H transport along the coincidence interface of Ir(111) with β-Si3N4(0001), near-coincidence 25:3 cell, rotated through 30°, Si3N4 layer under 3.2% and 3.2% in-plane strain by r²SCAN (remark: this method missed its lab check; an idealized interface; some host atoms leave their sites in the lowest form) => hydrogen interstitial migration energy in the [-101] direction 1.32 eV, hydrogen interstitial migration energy in the [1-21] direction 1.32 eV